First-principles data

Task: estimate the r2SCAN result for YTiCu3Pd3 [Pm].
Answer: DOS near EF (about ±0.4 eV) 0.547 states/eV per atom